DFT results

transition-state theory on r²SCAN+rVV10 gives the reaction O-[C8H11O2Si]* + Hf(NMe2)4 → O-Hf(NMe2)3* + [C8H11O2Si]NMe2 (Hf(NMe2)4 = tetrakis(dimethylamido)hafnium) at a full inhibitor layer of trimethoxy(phenyl)silane (bound by SiPh(OMe)3 + H* → SiC8H11O2* + CH4O; 2.1 per nm²) on non-crystalline SiO2 with 4.1 surface OH groups per square nanometer (10 Pa gas pressure, 1.45 nm² cell) (remark: not checked against measurements; one patch of a glass that a learned potential made; the slab has a lower form; with estimated vibrations) a log10 of the attempt frequency for reaction from the adsorbed state in s⁻¹ at 250 °C of 8.4 and a log10 of the first-order rate constant for reaction of the adsorbed species, in s⁻¹, at 250 °C of -4.8.
r²SCAN+rVV10 gives one N2 molecule on free-standing graphene with a six-atom hole (one ring) whose 6 rim atoms each carry one H (in its physisorption well) a maximum atomic displacement Δr_max within the membrane of 0.16 Å and a magnetic moment from the integrated net spin density of 0.00 μ_B.
r²SCAN-D4//ωB97X-D3(BJ) gives the gas-phase dissociative electron attachment e⁻ + AlHMe2 → AlMe2 + H⁻ (remark: not checked against measurements) a thermochemical reaction threshold ΔE(0 K) of 2.77 eV.
transition-state theory on rev-vdW-DF2//r²SCAN+rVV10 predicts that the reaction RuO4 → RuO4* (in which the surface's Si-N bond parts) at a full inhibitor layer of 2,2,6,6-tetramethyl-3,5-heptanedione (enol) (bound by Hthd + NH2* → C11H19O2* + NH3; 1.7 per nm²), less one molecule per cell, on amorphous Si3N4 with 4.3 NH2 and 4.3 NH per nm² (1.16 nm² cell, gas at 10 Pa) (remark: not checked against measurements; from a constrained structure, not a true saddle; its edge-sharing tetrahedra may be unusually reactive; one patch of a glass that a learned potential made; the final products' energy is unknown; the reference layer relaxed to a lower form; the slab has a lower form; with estimated vibrations) has a log10 of the site-normalised net rate (s⁻¹) at 150 °C, parallel reactions not considered of -43.8, a log10 of the site-normalised net rate (s⁻¹) at 250 °C, parallel reactions not considered of -35.2 and a log10 of the site-normalised net rate (s⁻¹) at 350 °C, parallel reactions not considered of -29.4.
r²SCAN predicts that an O atom (bonded to 4 In; 3.88 Å from the defect) at interstitial H (charge -1; as a hydroxyl; nearest metals Ga at 2.5 Å, In at 2.6 Å, Zn at 2.8 Å, Zn at 2.9 Å and In at 3.1 Å) in amorphous InGaZnO4 (remark: not checked against measurements; a learned potential made the glass; it may ionize in a larger cell; metals trap two of the electrons, and in HSE06 such forms are almost never as stable as charge +1; without the cell's charged background, about 0.2 eV higher per unit of positive charge; with the core hole its sign may differ) has an initial-state contribution to the O 1s binding energy shift from the average over O atoms in the defect-free film of 0.23 eV and a ΔEB(O 1s, initial state) with respect to the same site in the defect-free cell of -0.18 eV.
B2GP-PLYP-D3(BJ)//ωB97X-D3(BJ) predicts that the gas-phase dissociative ionization e⁻ + C6H5F → C6H4F⁺ (SMILES Fc1[c]cccc1) + H + 2 e⁻ (parent molecule: fluorobenzene) (remark: this method's mean absolute error is over its lab check's limit) has a thermochemical reaction threshold ΔE(0 K) of 13.83 eV.
RPBE on r²SCAN geometries gives Al on Pd's site in amorphous Pd80Si20 (mean over sites) (remark: not checked against measurements; a learned potential made the glass; some hops end in hardly any well; sites were chosen for an easy hop of the host's atom) a vacancy-mediated migration barrier into an adjacent Pd vacancy of 0.19 eV.
r²SCAN+rVV10 gives wurtzite AlN co-doped with Ca (8.33% of cation sites) and Si (8.33% of cation sites) (cell relaxed to zero stress, single Al40Ca4Si4N48 SQS, all units switched together via the layered hexagonal phase) a mean displacement of the anion sublattice relative to the cation sublattice of 1.195 Å and an effective charge of an anion over its travel of -2.98 e.
r²SCAN+rVV10 gives an α-In2Se3-type monolayer of Ga2Se3 (at +4% biaxial strain, relaxed from a polar start, fourfold metal below and sixfold above) (remark: not checked against measurements; another form is lower than the polar one) a lattice const. of 3.927 Å, a thickness d (outermost atomic plane to outermost atomic plane) of 6.15 Å, a height of the middle anion above the metals' mean of 0.380 Å, a 2D electric polarization along the upward surface normal of -10.27 pC/m, a V(top vacuum) − V(bottom vacuum) of -1.160 V and a mean in-plane 2D stress (positive if tensile) of 4.58 N/m.
r²SCAN ΔSCF on r²SCAN+rVV10 geometries predicts that a Zn atom (in C2H5Zn; bonded to C, and to 3 Rh of the surface) of reacted ZnEt2 (split into C2H5Zn (on Rh) and C2H5 (on Rh)) on bare Rh(111) surface (adsorbed at an areal density of 1.01/nm²) (remark: not checked against measurements; other products may be lower) has a core-level Zn 2p3/2 binding-energy shift (relative to Zn bonded to 2 C in gaseous ZnEt2, after adding the adsorbate-free surface's work function) of -2.54 eV, an initial-state part of the Zn 2p3/2 shift (relative to Zn bonded to 2 C in gaseous ZnEt2, after adding the adsorbate-free surface's work function) of 0.55 eV and a final-state (screening) part of the Zn 2p3/2 shift (relative to Zn bonded to 2 C in gaseous ZnEt2, after adding the adsorbate-free surface's work function) of -3.09 eV.
LC-ωPBE-D3(BJ)/SMD//B3LYP-D4 gives the aqueous cleavage of the Si-Ge bond of Si(GeH3)(OH)2-GeH3 (a cluster model of SiGe) by F⁻ (3 further explicit waters, etchant at 1 mol/L, associative path) (remark: this method missed its lab check) a ΔG of the product complex vs. separated reactants (25 °C) of -58.1 kJ/mol.
r²SCAN on r²SCAN+rVV10 geometries gives a surface O atom (bonded to H and 3 Al; donating an H bond to O; 2.9 Å below the surface's top heavy atom) of amorphous Al2O3 with 7.2 OH per nm² (remark: one small patch, and a learned potential made the glass; the surface is metastable, as it has a lower form) a ground-state Bader charge of O of -1.59 e and an O Bader charge (core-hole state, incl. hole charge) of -0.94 e.
transition-state theory on rev-vdW-DF2//r²SCAN+rVV10 gives the reaction Hacac → acac* + H* (by O-H scission; Hacac = acetylacetone (enol)) on hydroxylated monoclinic ZrO2 (-111) surface with a bridging OH density of 4.5 nm⁻² (10 Pa gas pressure, 1.33 nm² cell) (remark: this method missed its lab check on sticking probabilities; a lower path may exist; the product can fall back, so it assumes a further step that takes 1 s) a log10 of the site-normalised net rate (s⁻¹) at 150 °C, parallel reactions not considered of 1.0, a log10 of the site-normalised net rate (s⁻¹) at 250 °C, parallel reactions not considered of -2.0, a log10 of the site-normalised net rate (s⁻¹) at 350 °C, parallel reactions not considered of -3.9 and a log10 of the site-normalised net rate (s⁻¹) at 450 °C, parallel reactions not considered of -5.3.
rev-vdW-DF2//r²SCAN+rVV10 gives the reaction In* + 3 HCl(g) + 2 PMe3(g) → In vacancy holding 3 H + InCl3(PMe3)2(g) at a top In atom (originally bonded to 5 O) on bare (111) facet of bixbyite-structured In2O3 (1.78 nm² slab cell) (remark: not checked against measurements) an overall reaction energy per removed atom of -3.59 eV.
RPBE//r²SCAN+rVV10 gives the removal of one surface atom as SiF3(g) on 4H-SiC(0001), with one H on each top Si atom, after adsorbing 6.1 HF per nm² (0.98 nm² slab cell) (remark: not checked against measurements; a rebuilt layer, which a real surface needn't reach; an upper bound; on the hexagonally stacked one of this polytype's two terraces) a ΔE_rem (minimum over sites found, any ligands supplied by the surface) of 2.59 eV.
LC-ωPBE-D3(BJ)/SMD//B3LYP-D4 predicts that the rupture of the Si–N bond of SiF3-NHSiH3 (a molecular model of silicon nitride) by the HF2⁻ anion together with the NH4⁺ cation in water (3 additional explicit water molecules, 1 M preassociated etchant, associative pathway) (remark: this method missed its lab check; the vibrations don't confirm a saddle) has a relative Gibbs energy of TS1 (Si-F formation, 25 °C, separated reactants taken as zero) of 27.6 kJ/mol.
RPBE on rescaled r²SCAN geometries gives a freestanding 1.83 nm (110) film of Al (Fm-3m, No. 225) (number of atomic layers: 13, T: 300 K, transport axis: [1-10]) (remark: not checked against measurements) a ballistic Landauer conductance per width of 32.6 G₀/nm, an area-specific ballistic conductance G_bal/A of 1.35 ×10¹⁵ S/m², a bulk-normalized ballistic conductance per area of 0.939 and a ratio of electrical conductivity to that of the bulk for a common constant relaxation time of 0.825.
harmonic transition-state theory on RPBE//rev-vdW-DF2 predicts that cyclo[C(C(CH3)2)CH(O)CHC(CH2)CHCH](ads) → cyclo[C(C(CH2)(CH3))CH(O)CHC(CH2)CHCH](ads) + H(ads) on Ru(0001) has a log10 of the forward rate coefficient in s⁻¹ at 200 °C of 12.7, a log10 of the forward rate coefficient in s⁻¹ at 300 °C of 12.7, a log10 of the forward rate coefficient in s⁻¹ at 400 °C of 12.7 and a log10 of the backward rate constant in site⁻¹ s⁻¹ at 300 °C and unit coverages of 7.0.
PBE0-D3(BJ)/SMD//B3LYP-D4 gives the aqueous cleavage of the Ge-Si bond of GeH-Si at a corner of a ten-atom cage cut from silicon and capped with H, as on a (111) face, with Si elsewhere (a cluster model of SiGe) by water (microsolvated by 3 additional waters, in pure water, direct adduct-free channel) (remark: this method missed its lab check; ωB97M-V's barriers for Ge and SiGe are far above those from measured etch rates) a Gibbs free energy of activation ΔG‡ at 25 °C for the greatest climb from the reactants or any previously reached minimum of 190.4 kJ/mol and a log₁₀(k_TST/s⁻¹) per bond (pure H₂O, 25 °C) of -20.6.
r²SCAN-D4//ωB97X-D3(BJ) predicts that the electron-induced heterolytic cleavage GaClI2 → GaClI⁺ + I⁻ in the gas phase (remark: not checked against measurements) has a thermochemical reaction threshold ΔE(0 K) of 7.64 eV.
rev-vdW-DF2 gives MoI3 adsorbed on Si-terminated Mo5Si3(110) a change in zero-point energy upon adsorption of 0.03 eV, a sum of net atomic Bader charges over the adsorbate of -0.56 e, a ΔWF on adsorption, 1.01 nm² per adsorbate of 0.30 eV and a wavenumber of the stiffest harmonic adsorbate mode of 220 cm-1.
r²SCAN gives hydrogen interstitial (H_i) in a-In-Ga-Zn-O with In:Ga:Zn = 3:2:1 (32 sites able to capture electrons sampled, EF − E_CBM = 0) (remark: a learned potential made the glass) a percentage of sites whose stable charge state is +1 of 100 %.
r²SCAN gives interstitial C in diamond cubic Si (Fd-3m) (neutral) (remark: rough, as its electronic state depends on the k-points) a shortest C–Si interatomic distance of 1.73 Å, an interatomic distance r_C–Si (2nd nearest Si) of 1.81 Å and a 3rd shortest C–Si interatomic distance of 1.82 Å.
HSE06-D3(BJ)//r²SCAN+rVV10 gives the etch step (*Ge)2(*GeH)GeH + CF2(g) → (*Ge)(*GeH)GeH-CF2-*Ge (CF2 inserting into the Ge-Ge back bond) on Ge(100)(2×1) with two H atoms per dimer (one on each Ge) (A_cell = 1.28 nm²) (remark: its k-points omit Γ, so the gap may be too wide) a calculated Eg of the thin slab before reaction, surface states included of 1.75 eV, an E_HOMO − E_vac of the slab before reaction of -5.11 eV, a vacuum-aligned LUMO level of the starting slab of -3.36 eV, a calculated thin-slab bandgap (transition state, surface states included) of 1.54 eV and a calculated thin-slab energy gap with the products still on the surface, taking surface states into account of 1.79 eV.
G0W0 from r²SCAN + r²SCAN relaxation energies gives the point defect Ag(i) in sinoite (N2OSi2) (remark: a lower state may be missing; less sure for a partly filled d or f shell; the carriers may be the host's own; the host's gap may be too narrow; not converged with the cell's size; not checked against measurements) a trap level Et − Ev (+/-) of 5.50 eV.
HISS predicts that oxygen interstitial (O_i) in a-In-Ga-Zn-O with In:Ga:Zn = 5:1:6 (at a site where it rests at charge 0 as a peroxide ion, with O bonded to In at 2.24 Å, In at 2.31 Å, Zn at 2.42 Å, and O bonded to In at 2.20 Å, In at 2.31 Å, In at 2.35 Å) (remark: a learned potential made the glass; not checked against measurements, and a related check on crystals missed; one site in one model) has a trap depth Ec − Et (0/2-) of 0.92 eV and a trap level Et − Ev (0/2-) of 2.16 eV.
r²SCAN-D4/SMD//B3LYP-D4 with 12 explicit outer waters gives [Pt(NH3)2(H2O)2]²⁺(aq) ⇌ [Pt(NH3)2(OH)(H2O)]⁺(aq) + H⁺(aq) (remark: the same calculation in ωB97M-V/SMD missed its lab check; the method's mean absolute error on like measurements is 2.6 log units) a pKa (25 °C) of 1.8.
PBEsol + defect scattering theory gives the point defect V(Ni) in Ni5Al3 intermetallic (Cmmm, No. 65) (the 4h Ni site, with the a axis shorter than b) (remark: not checked against measurements) an orientationally averaged specific residual resistivity (dilute limit) of 17.6 μΩ cm per at.%.
r²SCAN+rVV10//rev-vdW-DF2 gives CHCHCHCHC adsorbed on Mo(321) (remark: the same calculation in rev-vdW-DF2 missed its lab check) a ΔE_form (ref. CH4(g) and H2(g)) of 3.52 eV.
CCSD(T)//ωB97X-D3(BJ) gives the gas-phase dissociative ionization e⁻ + SbCl2(OEt) → SbCl(OEt) + Cl⁺ + 2 e⁻ (remark: not checked against measurements) a thermochemical reaction threshold ΔE(0 K) of 16.47 eV.
HSE06 predicts that N on O's site in amorphous In-Zn oxide (In:Zn = 1:3) (remark: a learned potential made the glass; not checked against measurements, and a related check on crystals missed; a single hole may be bound too weakly) has a standard deviation over sites of the effective correlation energy U of 0.30 eV.
r²SCAN predicts that fcc Cu Σ3(112)[1-10] symmetrical tilt grain boundary with C solute (most stable interstitial site, solute coverage of 1 atom per 0.63 nm²) (remark: this method missed its lab check) has an E_seg relative to an interstitial site in bulk Cu (negative if bound) of -0.57 eV.